Computed values

At the transition-state theory on optB88-vdW//r2SCAN+rVV10 (no better than guessing on published processes) level, the initial uptake of RuO4 with no inhibitor on TiN(111), with a full layer of NH in the places of the next N versus amorphous SiO2 with 4.1 OH per nm² (at 10 Pa precursor) (remark: r2SCAN+rVV10 missed its lab check on sticking probabilities; first steps on ideal surfaces, not a film's selectivity; one patch of a glass that a learned potential made; the limits are for a further step that takes 1 s or no time; the slab has a lower form; this approach missed its lab check on selectivity; uptake on NH-covered TiN may be too high) shows a lower limit of log10 of the uptake rate on NH-covered TiN over that on SiO2 (150 °C) of 10.1, a lower limit of log10 of the uptake rate on NH-covered TiN over that on SiO2 (250 °C) of 9.0, a lower limit of log10 of the uptake rate on NH-covered TiN over that on SiO2 (350 °C) of 8.2, a upper limit of log10 of the uptake rate on NH-covered TiN over that on SiO2 (150 °C) of 22.2, a upper limit of log10 of the uptake rate on NH-covered TiN over that on SiO2 (250 °C) of 21.1 and a upper limit of log10 of the uptake rate on NH-covered TiN over that on SiO2 (350 °C) of 20.3.